Simulation summary

Formula  Case  Method  Remark  Result
a-SiO2 (4.1 OH/nm²)  C atom (in a molecule with no bond to the surface; bonded to H, 2 C and Ru; one of 5 alike) of intact adsorbed RuCpEt(CO)2, θ = 0.69 nm⁻²  HSE06 ΔSCF on r2SCAN+rVV10 geometries  not checked against measurements; one small patch, and a learned potential made the glass; the surface is metastable, as it has a lower form  core-level C 1s binding-energy shift (relative to C bonded to H, 2 C and Ru in gaseous RuCpEt(CO)2) -0.52 eV
clean α-Al2O3(0001)  C atom (bonded to 3 C and Pt) of intact adsorbed Pt(MeCp)Me3, θ = 0.73 nm⁻²  r2SCAN ΔSCF on r2SCAN+rVV10 geometries  not checked against measurements  core-level C 1s binding-energy shift (relative to C bonded to 3 C and Pt in gaseous Pt(MeCp)Me3) 0.08 eV; initial-state part of the C 1s shift (relative to C bonded to 3 C and Pt in gaseous Pt(MeCp)Me3) 0.93 eV; final-state (screening) part of the C 1s shift (relative to C bonded to 3 C and Pt in gaseous Pt(MeCp)Me3) -0.85 eV